Simulation summary

Ti3Zn (P63/mmc) by PET-OMat-S (machine-learned potential) => bulk modulus 103 GPa
Cd₂Zn₂Se₃Te (#6), under +2.25% shear between [001] and [010] by Stillinger-Weber (force field) => lowest optical phonon at the zone centre (negative if imaginary) 70.50 cm⁻¹
Pd2NiIn4 (R-3m) by MACE-MPA-0 (machine-learned potential) => volume 21.1 Å³/atom
Zr₂PdCu₃Al₂ (#156) by GGA-PBEsol => bulk modulus 145 GPa
Mg₂LaCu₂ (#139) by HSE03 => computed band gap 0.00 eV
Mg₅CdPt₄Au₂ (#139), at p = 10 GPa by r2SCAN+rVV10 => computed band gap 0.00 eV
CuGePS (R3m), +2.25% shear strain between [1-100] and [11-20] by r2SCAN meta-GGA => lowest optical phonon at the zone centre (negative if imaginary) 76.37 cm⁻¹
V₄GeSiN₂ (#187) by GGA-PBEsol => bulk modulus 215 GPa